Calculated properties

According to r2SCAN, CsSc4FeOsTe2 (Pmm2) has a net magnetic moment μ of 0.00 Bohr magnetons per atom.
At the HSE06+D3 level, YSI (R3m) shows a V/N of 30.6 Å^3/atom.
At the r2SCAN level, monoclinic Ir (Cm) shows an incompressibility of 246 GPa. Experiment gives Ir (fcc, Fm-3m) a bulk modulus of 371 GPa (298 K, annealed).
According to r2SCAN, hexagonal LiSiB (P63mc) has an incompressibility of 119 GPa.
According to r2SCAN, orthorhombic Rh5La6 (103) (Pnnm) has a surface energy of 0.96 J/m².
According to r2SCAN, hexagonal Al9Nb2Zr4Mg2Sc2 (P-6m2) (remark: the magnetic order is undecided) has a net magnetic moment μ of 0.03 Bohr magnetons per atom.
According to r2SCAN, orthorhombic Pd2CaAs2 (Pccn) has a net magnetic moment μ of 0.00 Bohr magnetons per atom.
At the r2SCAN level, orthorhombic Al2YLuO6 (Pmn21) shows a low-frequency dielectric constant of 16.5.
According to r2SCAN, orthorhombic GaCu2Pd5 (Pbam) has a modulus of elasticity in shear of 56 GPa and a Young's modulus of elasticity of 151 GPa.
At the r²SCAN+rVV10 level, orthorhombic InTh2Te (Cmcm) shows an E_f of -0.84 eV atom⁻¹.
At the r²SCAN+rVV10 level, orthorhombic Hg2MgS3 (Imm2) shows a density of 5.90 g/cm^3, a signed distance to the hull of all other phases (positive above) of 54 meV atom⁻¹ and a cohesive energy of 2.76 eV atom⁻¹.
At the r2SCAN level, triclinic Ba3O7Te2 (P-1) shows an E_f of -2.19 eV atom⁻¹.
According to r2SCAN, hexagonal In2Mo2C (P63/mmc) has a density of 8.68 g/cm^3, a signed distance to the hull of all other phases (positive above) of 54 meV atom⁻¹, a cohesive energy of 4.78 eV atom⁻¹ and a density of states at the Fermi energy of 0.38 per eV per atom.
According to HSE06, 2H-AlP has a computed Eg of 2.66 eV. When AlP (F-43m) is measured, the band gap is 2.45 eV (300 K, indirect).
At the HSE06 level, monoclinic ZnCd3P8 (P21) shows a computed Eg of 2.04 eV.
At the r²SCAN+rVV10 level, orthorhombic Sn3PdO8 (Cmmm) shows a density of 7.01 g/cm^3, a signed distance to the hull of all other phases (positive above) of 25 meV atom⁻¹ and a cohesive energy of 4.70 eV atom⁻¹.
At the r2SCAN level, MgTl2SiP4 (I-42m) shows an E_f of -0.18 eV atom⁻¹.
At the r2SCAN level, trigonal AlBe3CuO5 (P3m1) shows a net magnetic moment μ of 0.00 Bohr magnetons per atom.
According to r2SCAN, orthorhombic Rh (Amm2) has a density of 11.53 g/cm^3, a cohesive energy of 5.23 eV atom⁻¹ and a density of states at the Fermi energy of 1.49 per eV per atom. As measured, Rh (Fm-3m) has a cohesive energy of 133.1 kcal/mol (sublimation enthalpy at 298 K). As measured, Rh (fcc, Fm-3m) has a density of 12.44 g/cm³ (293 K).
According to r2SCAN, rhombohedral Ag2PdF (0001) (R3m) (slab: large) has a r2SCAN-calculated adsorption energy E_ads for H2O of -1.01 eV, a r2SCAN-calculated adsorption energy E_ads for NH3 of -1.45 eV and an adsorption energy of H2O relative to that of NH3 at the r²SCAN level of 0.44 eV.
According to r2SCAN, rhombohedral Co2GeSi3 (R-3m) has a net magnetic moment μ of 0.00 Bohr magnetons per atom.
At the r2SCAN level, tetragonal Co3Fe3B2Te (P42/mcm) shows a site magnetic moment (max.) of 2.73 μB, a saturation magnetisation μ_0M_s of 1.31 T, a magnitude of the spin polarisation of the Fermi-level density of states of 41 % and an energy advantage of parallel spin alignment over the best alternative arrangement of 49 meV per magnetic atom.
According to HSE06, triclinic Re2Se3S (P-1) has a computed Eg of 1.76 eV.
At the r2SCAN level, tetragonal ZrScP2 (100) (I41/amd) shows a surface energy of 0.83 J/m².